Task: estimate the CCSD(T)//ωB97X-D3(BJ) result for gaseous RuHF (name: fluorohydridoruthenium) (remark: not checked against measurements; a ground state's spin is unsure).
Answer: IP_vert 10.03 eV, adiabatic ionization potential 8.98 eV, vertical first electron affinity 1.80 eV and adiabatic electron affinity 1.91 eV

Task: estimate the PBEsol on HSE06 geometries result for the (V_In–Ti_In) defect complex in bixbyite indium(III) oxide (charge -1, spin 1/2, on the In site with 6 O at a mean 2.18 Å and the In site with 6 O at a mean 2.19 Å, about C1 symmetry, nucleus: In with 6 O at 2.11 to 2.23 Å, 2.23 Å from the atom with the most spin) (remark: this charge is never the stable one).
Answer: indium-115 quadrupole coupling constant eQV_zz/h 123 MHz and N↑ − N↓ in the atom's Voronoi cell -0.004 electrons